Calculated properties

Compound & Symmetry & Theory & Result \\
\hline
MgZrO3 (magnesium zirconium oxide) & R3c & hybrid DFT (HSE06) & high-frequency relative permittivity 3.81; lowest zone-center optical phonon frequency 198 cm⁻¹; frequency of the highest optical mode at the Γ point (LO–TO splitting included) 765 cm⁻¹ \\
AgMnVO4 (silver manganese vanadium oxide) & Pnma & HSE06, on the structure from r2SCAN+U & high-frequency relative permittivity 4.59 \\
Si2ON2 & Cmc21 & DFT (r2SCAN) & high-frequency relative permittivity 3.20 \\
AgBC4N4 & P-43m & DFT (r2SCAN) & high-frequency relative permittivity 2.44; lowest zone-center optical phonon frequency 40 cm⁻¹; frequency of the highest optical mode at the Γ point (LO–TO splitting included) 2321 cm⁻¹ \\